Formula & Symmetry & System & Functional & Remark & Result \\
\hline
Sr2Au3Al6 & P-62m & (10-10) surface, 13.7 Å film & DFT (r2SCAN) & - & average nearest-neighbour interatomic distance 2.682 angstrom; z_max − z_min of the slab's atomic positions 11.48 angstrom; smallest interatomic separation 2.460 angstrom \\
Hf2ZrTaSe8 & Pm, No. 6 & atomically thin sheet, 1 layer & vdW-DF2 & - & near-Fermi-level density of states (DOS, window half-width ≈ 0.2 eV) 0.332 states/eV per atom \\
TaNiGe(100) & Pnma, No. 62 & 9.3 Å film & hybrid DFT (HSE06) & - & calculated energy band gap 0.00 eV \\
NaLiZnTe2(11-20) & P3m1, No. 156 & 11.0 Å film & DFT (PBEsol) & - & ionization potential (IP) 4.88 eV \\
Sc5Sb4Se & Immm & (010) surface, 8.6 Å film & DFT (PBEsol) & doubtful & near-Fermi-level density of states (DOS, window half-width ≈ 0.2 eV) 0.323 states/eV per atom \\
CaCo4Sn6(001) & I-42m, No. 121 & 4.6 Å film & hybrid DFT (HSE06) & - & calculated energy band gap 0.00 eV \\
Hg3SSe2 & Cmc21 & (100) surface, 19.2 Å film & DFT (PBEsol) & - & electron affinity 5.13 eV \\
Mg2ZrPt3 & P-3m1, No. 164 & neutral Zr-on-Pt antisite defect (next to 4 Mg and 4 Zr), 36-atom cell & vdW-DF-C09 & - & near-Fermi-level density of states (DOS, window half-width ≈ 0.4 eV) 0.585 states/eV per atom \\
CsVS2O8 & P-3, No. 147 & neutral O-site vacancy (4-fold site), 36-atom cell & HISS & doubtful & calculated largest E_g near the Fermi energy 4.563 eV \\
Ni6Cu7Al & Amm2, No. 38 & - & DFT (r2SCAN) & - & length of lattice vector a 4.112 angstrom; unit cell dimension b 2.546 angstrom; unit-cell edge length c 29.76 angstrom \\
CuCo2Te4 & I41/amd, No. 141 & Br replacing Te, 1 in 16 & DFT (r2SCAN) & - & length of lattice vector a 7.572 angstrom; unit-cell edge length c 10.69 angstrom; avg. dopant–NN distance (4 neighbors) 2.569 angstrom; relative change in volume per atom -0.019 % \\
IrCo2NiGa4(10-10) & R-3m, No. 166 & 5.9 Å film & DFT (PBEsol) & - & net magnetic moment μ 0.01 μ_B/atom \\